cubic Rh3H8 (Pm-3m) by time-dependent LDA -> main peak position of the TDDFT energy-loss function 24.5 eV
rhombohedral UMo4Ir15 (R-3m) by time-dependent LDA -> main peak position of the TDDFT energy-loss function 30.9 eV